First-principles data

SmCoIn5 (P4/mmm) by r²SCAN => ε2^inter(0.5 eV) 36, ε2^inter(0.75 eV) 36, ε2^inter(1 eV) 28, ε2^inter(1.25 eV) 26, ε2^inter(1.5 eV) 26, ε2^inter(2 eV) 36
Nb12Bi3Sb (Pmmm) by r²SCAN => ε2^inter(0.5 eV) 95, ε2^inter(0.75 eV) 56, ε2^inter(1 eV) 41, ε2^inter(1.25 eV) 36, ε2^inter(1.5 eV) 39, ε2^inter(2 eV) 30